{"compound": "Ta2GaC MAX phase", "system": "-2.4% biaxial strain in the (0001) plane", "method": "WC", "density of states within about 0.2 eV of the Fermi level [states/eV per atom]": 0.359}